Simulation summary

one H2 molecule on free-standing monolayer 1H-WS2 with a vacancy of one W and three of its S neighbours (cut from the upper face), chemisorbed in dissociated form by r²SCAN+rVV10 (remark: the defect has reconstructed, with an atom moved to another site; one such state, which may not be the lowest) → height of its centre of mass above the sheet's mid-plane 0.56 Å, radial distance of the mass center from the surface normal through the defect center 1.76 Å, Bader charge of the molecule's atoms together -0.67 e, closest H(molecule)···W(sheet) contact 1.87 Å, H-H distance between the molecule's formerly bonded atoms 2.256 Å, maximum atomic displacement in the sheet 0.41 Å
CH3CH2CH2 adsorbed on the Al/Cu-terminated (001) surface of η2-CuAl, indexed with b < c < a by rev-vdW-DF2 → smallest bond length between C of the adsorbate and Al of the surface 2.01 Å, maximum C-C bond length within the adsorbate 1.53 Å
a-HfO2 with F coverage of 6.7 nm⁻², Cl atom (bonded to Hf of the surface) of reacted HCl (split into Cl (on Hf) and H (on O)), adsorbate coverage of 0.84 per nm² by r²SCAN ΔSCF on r²SCAN+rVV10 geometries (remark: its lab check passed, but had no case like this; one small patch, and a learned potential made the glass; the surface is metastable, as it has a lower form; other products may be lower) → EB(Cl 2p3/2) (adsorbate-free surface E_vac = 0, calibrated to one experimental line) 203.35 eV
unmodified tungsten (110), ordered monolayer of the carboxylic acid C12H22O2 (R-COOH → RCOO* + ½ H2, R = undec-10-enyl) by r²SCAN+rVV10 on rev-vdW-DF2 geometries (remark: this kind of calculation missed its lab check; at one density or more, a carboxylate has bent over, and binds through its carbon too) → packing density with the lowest energy per molecule among 3.54, 4.04 and 4.72 3.54 molecules/nm²
solid Cr(C11H11)2 (C11H11 has SMILES Cc1ccc(C)[c-]2cccc12), molecular crystal, space group Cc, Z = 4 per primitive cell by r²SCAN+rVV10//rev-vdW-DF2 (remark: the same calculation in rev-vdW-DF2 missed its lab check on differences between like compounds) → electronic sublimation energy (no vibrational corrections) 130.9 kJ/mol, sublimation enthalpy at 298 K from the static energy with a −2RT correction 126.0 kJ/mol
single aluminum adatom on copper (100) subjected to 1.5% in-plane biaxial compression by r²SCAN+rVV10 → nearest-neighbour distance to Cu at the saddle point for the most facile hop 2.33 Å, transition-state height above the clean surface's topmost atom, for the lowest-barrier hop 1.90 Å, atoms-in-molecules (AIM) charge at the saddle point of the minimum-barrier hop 0.81 e, magnitude of the adatom's Hirshfeld magnetic moment (spin only) at the easiest hop's transition state 0.00 μB
cleavage of cyclo[CH(SiI)CHCHCHCH]* into C5H5* and SiI* on the Si-terminated (021) facet of C49-phase TiSi2 (cell edges a < c < b) by harmonic transition-state theory on optB88-vdW//rev-vdW-DF2 (remark: the same calculation in rev-vdW-DF2 missed its lab check on barriers) → lg(k_fwd/s⁻¹) at 200 °C 7.7, lg(k_fwd/s⁻¹) at 300 °C 8.8, lg(k_fwd/s⁻¹) at 400 °C 9.6, log10 of the site-normalized backward rate constant in s⁻¹ at unit coverages, 300 °C 7.4
bixbyite indium oxide, substitutional Zn on the In site complexed with F at an interstitial site, charge -1, spin 1/2, on the In site with 6 O at a mean 2.18 Å, about C1 symmetry, nucleus: O with 3 In at 2.11 to 2.17 Å and 1 Zn at 2.28 Å, 2.63 Å from the atom with the most spin by DD-PBE0 on HSE06 geometries (remark: the sign means little, as η is near 1) → electric quadrupole interaction constant eQV_zz/h of O-17 1.35 MHz
rutile (titanium dioxide), substitutional Pd on the Ti site, charge +2, spin 1, about Cs symmetry, nucleus: O with 3 Ti at 1.91 to 2.10 Å, 2.7 Å from the atom with the most spin by r²SCAN on HSE06 geometries (remark: a lower, rearranged state exists; in a test radical the isotropic part was over 25% off the all-electron value) → isotropic ¹⁷O HFCC -8.04 MHz, anisotropic part b of the ¹⁷O hyperfine interaction (A∥ = a_iso + 2b) 3.56 MHz
silanol-terminated SiO2 (α-cristobalite, (101) face) with 4.9 single ≡Si–OH sites per nm², N atom (in C6H18N3Ta; bonded to 2 C and Ta; one of 3 alike) of the adsorbed product of the step O-Ta(NMe2)4* + H → O-Ta(NMe2)3* + HNMe2 (earlier: Ta(NMe2)5 binds at O-H and loses NMe2 as HNMe2), adsorbate coverage of 0.61 per nm² by HSE06 ΔSCF on r²SCAN+rVV10 geometries (remark: its lab check passed, but had no case like this; the product may have lower forms) → EB(N 1s) (adsorbate-free surface E_vac = 0, calibrated to one experimental line) 403.79 eV
bare Cu2O(111), reaction ZnEt2 → ZnEt* + Et* (dissociative adsorption), 1.24 nm² cell by r²SCAN+rVV10 (remark: this method missed its lab check on barriers; the reference surface relaxed to a lower form) → energy barrier relative to the adsorbed reactants 0.49 eV, ΔETS (vs. separated reactants) -1.42 eV, Ea,rev 0.15 eV
amorphous In-Zn-O with In:Zn = 1:5, Zn atom (bonded to 5 O at 2.02 to 2.29 Å), pristine, quenched model 3 by LAK on r²SCAN geometries (remark: such values missed their lab check; a learned potential made the glass) → zinc-67 quadrupolar coupling C_Q 10.0 MHz